DFT results

| compound | case | method | remark | log k (base 10, k in s⁻¹) for the surface reaction from the adsorbed state at 250 °C |
|---|---|---|---|---|
| methylated a-SiO₂ slab modeling SiOCH, bearing 2.8 Si-CH₃ groups and 1.4 OH groups per nm² | reaction [C5H9O2]* + Ru(EtCp)2 → EtCp* + [C5H9O2]Ru(EtCp) (Ru(EtCp)2 = bis(ethylcyclopentadienyl)ruthenium) at a full inhibitor layer of pivalic acid (bound by tBuCOOH + OH* → C5H9O2* + H2O; 0.7 per nm²), cell footprint 1.45 nm², gas pressure set to 10 Pa | transition-state theory on optB88-vdW//r2SCAN+rVV10 | not checked against measurements; a higher saddle may lie on the way; from a constrained structure, not a true saddle; one patch of a glass that a learned potential made; the slab may have a lower form; with estimated vibrations | -26.3 |
| clean ruthenium (0001) surface | reaction [C5H14NSi]* + Ru(EtCp)2 → EtCp* + [C5H14NSi]Ru(EtCp)* (Ru(EtCp)2 = bis(ethylcyclopentadienyl)ruthenium) at a full inhibitor layer of (dimethylamino)trimethylsilane (bound by SiMe3(NMe2) → SiC5H14N* + ½ H2; 1.9 per nm²), cell footprint 1.57 nm², gas pressure set to 10 Pa | transition-state theory on optB88-vdW//r2SCAN+rVV10 | not checked against measurements; from a constrained structure, not a true saddle; with estimated vibrations | -32.2 |
| β-Si₃N₄(0001) slab carrying 6.0 OH and 6.0 NH surface groups per nm² | reaction [C4H12NSi]* + Ru(tmm)(CO)3 → [C4H12NSi]Ru(tmm)(CO)2* + CO (Ru(tmm)(CO)3 = tricarbonyl(trimethylenemethane)ruthenium) at a full inhibitor layer of bis(dimethylamino)dimethylsilane (bound by SiMe2(NMe2)2 + H* → SiC4H12N* + C2H7N; 2.0 per nm²), less one molecule per cell,, cell footprint 1.50 nm², gas pressure set to 10 Pa | transition-state theory on optB88-vdW//r2SCAN+rVV10 | not checked against measurements; an unconfirmed saddle; the slab has a lower form; with estimated vibrations | -10.6 |
| amorphous Al2O3 with 7.2 OH per nm² | reaction O-H* + AlMe2(OiPr) → O-AlMe2* + iPrOH (AlMe2(OiPr) = isopropoxodimethylaluminium) at a full inhibitor layer of acetylacetone (enol) (bound by Hacac + OH* → C5H7O2* + H2O; 3.6 per nm²), 1.11 nm² cell, gas at 10 Pa | transition-state theory on rev-vdW-DF2//r2SCAN+rVV10 | not checked against measurements; one patch of a glass that a learned potential made; the slab has a lower form; with estimated vibrations | -7.5 |